CaHgGa2Cl8 (R-3) / r²SCAN+rVV10 / conduction-band effective mass 2.90 m_0